Simulation summary

Cs2ZrCl6 in P-3m1 by HSE06+BSE → binding energy Eb of the lowest-energy direct exciton 2.016 eV, energy of the first bright exciton 3.588 eV, refractive index at λ = 589 nm from the Bethe–Salpeter equation 1.887
SiSSe in C2/m, biaxial ε∥ = -4.5%, (001) plane by HSE06+BSE → binding energy Eb of the lowest-energy direct exciton 0.795 eV, refractive index at λ = 589 nm from the Bethe–Salpeter equation 2.328
thortveitite-type Sc2Ge2O7 by HSE06+BSE → binding energy Eb of the lowest-energy direct exciton 0.922 eV, energy of the first bright exciton 5.499 eV, refractive index at λ = 589 nm from the Bethe–Salpeter equation 1.955 [experiment: refractive index 1.847]
Cs2Na3LiF6 in C2 by HSE06+BSE → binding energy Eb of the lowest-energy direct exciton 1.595 eV, energy of the first bright exciton 6.528 eV, refractive index at λ = 589 nm from the Bethe–Salpeter equation 1.564
Rb2NaAsF6 in Fm-3m by G0W0+BSE → binding energy Eb of the lowest-energy direct exciton 1.760 eV, energy of the first bright exciton 5.772 eV, refractive index at λ = 589 nm from the Bethe–Salpeter equation 1.564
SrGeNb2O8 in C2/m, (001) biaxial strain, ε∥ = -3%, ε⊥ = 0 by HSE06+BSE → binding energy Eb of the lowest-energy direct exciton 1.230 eV, energy of the first bright exciton 4.832 eV, refractive index at λ = 589 nm from the Bethe–Salpeter equation 1.950
powellite (CaMoO4) by G0W0+BSE → binding energy Eb of the lowest-energy direct exciton 1.615 eV, energy of the first bright exciton 4.606 eV, refractive index at λ = 589 nm from the Bethe–Salpeter equation 1.975 [experiment: refractive index 1.974 (powellite, tetragonal, at 589 nm)]
KB3S5 in P1, uniaxial ε_[010] = +2.4%, ε⊥ = 0 by G0W0+BSE → binding energy Eb of the lowest-energy direct exciton 1.052 eV, energy of the first bright exciton 4.001 eV, refractive index at λ = 589 nm from the Bethe–Salpeter equation 2.086
InPS4 in I-4, +1% strain applied along the [001] axis by HSE06+BSE → binding energy Eb of the lowest-energy direct exciton 0.387 eV, refractive index at λ = 589 nm from the Bethe–Salpeter equation 2.578 [experiment: unstrained InPS4 (I-4): refractive index 2.3495 (at 643.8 nm, in the basal plane)]
TiW2O8 in P-3m1, at the lattice parameters of HfW2O8 by HSE06+BSE → binding energy Eb of the lowest-energy direct exciton 0.999 eV, energy of the first bright exciton 3.237 eV, refractive index at λ = 589 nm from the Bethe–Salpeter equation 2.239
Li4OI2 in I4/mmm, at the lattice parameters of Li4OBr2 by HSE06+BSE → binding energy Eb of the lowest-energy direct exciton 0.428 eV, energy of the first bright exciton 5.382 eV, refractive index at λ = 589 nm from the Bethe–Salpeter equation 2.355
SrMgZn2F8 in Cmmm by HSE06+BSE → binding energy Eb of the lowest-energy direct exciton 2.167 eV, refractive index at λ = 589 nm from the Bethe–Salpeter equation 1.480